Calculated properties

DFT (r2SCAN) gives the tetragonal LaCuNiGe$_2$ (100) surface [I-4m2] (8.3 Å film) an E$_{surf}$ of 1.42 J m-2.